formula; system; theory; remark; isotropic hyperfine coupling constant a_iso for ruthenium-101 [MHz]; axial component b of the ¹⁰¹Ru hyperfine tensor (A∥ = A_iso + 2b) [MHz]
cassiterite (tin dioxide); Sn-site Ru (Ru_Sn), charge 0, spin 1, about D2h symmetry, nucleus: Ru with 6 O at 1.98 to 2.01 Å, part of the defect and with the most spin; r2SCAN on HSE06 geometries; "transition-metal guests' couplings missed their lab check; the orbital term is left out, and may be large"; 81.2; -17.2